Simulation summary

We ran HSE on KMnF3 (Pnma) and found that its calculated band gap is 5.22 eV.